Calculated properties

Formula; Space group; System; Method; Remark; Result
MgKRbCl₄; I4mm, #107; point defect Bi_Mg, 1 in every 5 substituted; vdW-DF-cx; -; "calculated widest gap near the Fermi level 2.293 eV; calculated gap between filled and empty levels 0.759 eV"
Sn5GeSi6N16; P1; -; GGA-PBEsol; -; bulk modulus 148 GPa
MoTaN; P4/nmm, #129; point defect Li_Mo, 6.25% Li-doped; rev-vdW-DF2; -; density of states within about 0.4 eV of the Fermi level 0.319 states/eV per atom
GaCoRuV; F-43m, #216; (110) surface plane, 6.2 Å thick film; GGA-PBEsol; -; work function 4.77 eV
Co₂CaSiGe; I4mm, #107; point defect Nᵢ×, supercell size: 25 atoms, reference: pure elements; rev-vdW-DF2; doubtful: it includes the strain energy of another functional's geometry; formation energy -0.11 eV
Al₃PdNb₂; P6₃/mmc, #194; -; r²SCAN; -; formation energy -0.65 eV per atom
AuScY₂; Imm2, #44; -; PET-OMAD-S (machine-learned potential); -; volume 24.6 Å³ per atom
AgPd₄; C2/m, #12; point defect Li_Pd (next to 4 Ag and 8 Pd), 1 in every 28 substituted; GGA-PBEsol; doubtful: it relaxed to a cell whose proportions differ from the given one's by over 8%; substitution energy -1.00 eV
Zn₄₀Fe₄TiZr; F-43m, #216; -; SCAN; -; density of states within about 0.4 eV of the Fermi level 0.302 states/eV per atom
InSbTe₂; R-3m, #166; (10-10) surface plane, 6.4 Å thick film; HSE; doubtful: it includes the strain energy of another functional's geometry; surface energy 0.18 J/m²
Rb2AgBr3; Pnma; neutral Br vacancy (site 2 of 3), 48-atom cell, from the pure elements; HSE; doubtful: it includes the strain energy of another functional's geometry; formation energy 4.21 eV
LiZr2N3; P-3m1; -; r²SCAN; doubtful; mean electron effective mass 0.68 electron masses
NbNi2; I4/mmm; -; mBEEF; -; density of states within about 0.4 eV of the Fermi level 0.545 states/eV per atom
Si₄C; I4₁/amd, #141; point defect Ge_Si (next to 2 C), 1 in every 40 substituted; DFT-LDA; -; density of states within about 0.4 eV of the Fermi level 0.113 states/eV per atom
Ni₃SrSi₂; P6₃/mmc, #194; -; r²SCAN; -; "lattice constant a 3.929 Å; lattice constant c 14.15 Å"
CrNa₂KO₄; I-42m, #121; (100) surface plane, 5.7 Å thick film; r²SCAN; -; net magnetic moment 0.12 μB per atom